According to PBEsol+DMFT, Co4Sc5Si (#123) has a largest lasting moment of a d shell in the paramagnet of 0.332 μB, a largest instantaneous moment of a d shell of 1.447 μB and a mass enhancement of the quasiparticles of 1.554.
According to PBEsol, Al4FeMnMo6C4 (#8) (+0.8% strain applied along the [010] axis) has a volume of 12.5 Å³ per atom.
According to MACE-MPA-0 (machine-learned potential), ZrHf3O2Te2 (#156) has a volume of 17.9 Å³ per atom.
According to MACE-MPA-0 (machine-learned potential), LuZrFeGe2 (C2/m) (remark: without LO-TO splitting) has a highest zone-center phonon frequency of 298 cm⁻¹.
At the r2SCAN level, GaZnCr4 (#129) (remark: not the ground state; doubtful: the cells may be in different spin or electronic states, so their differences needn't come from the stated change) shows a volume of 12.9 Å³ per atom.
At the r2SCAN level, NbCu (P4/nmm) (remark: doubtful: the cell is unstable against strain in DFT) shows an elastic constant C11 of 128.3 GPa, an elastic constant C12 of 226.1 GPa, an elastic constant C13 of 133.0 GPa, an elastic constant C33 of 274.0 GPa and an elastic constant C44 of 48.62 GPa.
At the r2SCAN level, Bi2Ca3 (#167) (lattice parameters set to Sr3Bi2 values) shows a calculated band gap of 0.82 eV.
At the AM05 level, Bi2VZr3Sc3 (#189) shows a density of states within about 0.2 eV of the Fermi level of 0.985 states/eV per atom.
At the LDA level, PtCo4Al5 (P4/m) shows a density of states within about 0.2 eV of the Fermi level of 0.601 states/eV per atom, a spin polarisation near the Fermi level of 25.81 % and a largest spin moment on one atom of 0.259 μB.
According to r2SCAN, Bi4Cu2Ag (#166) (under 3 GPa pressure) has a density of states within about 0.2 eV of the Fermi level of 0.426 states/eV per atom.
According to r2SCAN+D3(BJ), Hg3GeO4 (#1) (under biaxial strain of -0.75% in the (100) plane) (remark: doubtful) has a hole mass (harmonic mean over directions) of 1.156 m_e.
At the PET-OMat-S (machine-learned potential) level, Hf4C2AsS (#187) shows a bulk modulus of 168 GPa.